First-principles data

r2SCAN+rVV10 run on NaLa6OsI12 (space group R-3) finished: average QTAIM charge of Na = 0.86 e, average QTAIM charge of La = 1.63 e, average QTAIM charge of Os = -2.42 e, average QTAIM charge of I = -0.69 e
r2SCAN run on Sr2Pt4AuSn3 (space group P-4m2) finished: average QTAIM charge of Sr = 1.47 e, average QTAIM charge of Pt = -1.07 e, average QTAIM charge of Au = -0.43 e, average QTAIM charge of Sn = 0.59 e
r2SCAN run on Y2RhAuC (space group P4/mmm) finished: average QTAIM charge of Y = 1.80 e, average QTAIM charge of Rh = -0.54 e, average QTAIM charge of Au = -1.58 e, average QTAIM charge of C = -1.49 e
r2SCAN run on BaFe2Si2 (space group I4/mmm) finished: average QTAIM charge of Ba = 1.27 e, average QTAIM charge of Fe = -0.09 e, average QTAIM charge of Si = -0.55 e
r2SCAN run on Hf3AlB8 (space group P6/mmm) finished: average QTAIM charge of Hf = 1.65 e, average QTAIM charge of Al = 2.35 e, average QTAIM charge of B = -0.91 e
r2SCAN+rVV10 run on Na2ThBr6 (space group Pnnm) finished: average QTAIM charge of Na = 0.88 e, average QTAIM charge of Th = 2.47 e, average QTAIM charge of Br = -0.70 e
r2SCAN run on Li3Mn2NpSe6 (space group C2/m) finished: average QTAIM charge of Li = 0.90 e, average QTAIM charge of Mn = 1.21 e, average QTAIM charge of Np = 1.89 e, average QTAIM charge of Se = -1.17 e
r2SCAN run on Ce2AcPt4 (space group Immm) finished: average QTAIM charge of Ce = 1.55 e, average QTAIM charge of Ac = 1.82 e, average QTAIM charge of Pt = -1.23 e
r2SCAN run on MgAg12Al3 (space group P4/mmm) finished: average QTAIM charge of Mg = 1.57 e, average QTAIM charge of Ag = -0.38 e, average QTAIM charge of Al = 1.00 e
r2SCAN+rVV10 run on C13H10ClNO (space group P-1) finished: average QTAIM charge of C = 0.13 e, average QTAIM charge of H = 0.12 e, average QTAIM charge of O = -1.24 e, average QTAIM charge of N = -1.32 e, average QTAIM charge of Cl = -0.27 e
r2SCAN+rVV10 run on C4H10CdN6OS2 (space group P2/c) finished: average QTAIM charge of Cd = 1.06 e, average QTAIM charge of C = 0.94 e, average QTAIM charge of O = -1.24 e, average QTAIM charge of N = -1.37 e, average QTAIM charge of H = 0.51 e, average QTAIM charge of S = -0.25 e
r2SCAN run on Sr3Hf2O7 (space group Ccce) finished: average QTAIM charge of Sr = 1.61 e, average QTAIM charge of Hf = 2.67 e, average QTAIM charge of O = -1.45 e
r2SCAN run on VFe4Ge (space group C2/m) finished: average QTAIM charge of V = 0.89 e, average QTAIM charge of Fe = -0.11 e, average QTAIM charge of Ge = -0.46 e
r2SCAN run on BaAl2Ge2O8 (space group C2/c) finished: average QTAIM charge of Ba = 1.70 e, average QTAIM charge of Al = 2.57 e, average QTAIM charge of Ge = 2.52 e, average QTAIM charge of O = -1.49 e
r2SCAN run on CaZrGe2O7 (space group C2) finished: average QTAIM charge of Ca = 1.65 e, average QTAIM charge of Zr = 2.74 e, average QTAIM charge of Ge = 2.51 e, average QTAIM charge of O = -1.34 e
r2SCAN run on Au8Ga2Ge (space group C2/m) finished: average QTAIM charge of Au = -0.27 e, average QTAIM charge of Ga = 0.78 e, average QTAIM charge of Ge = 0.58 e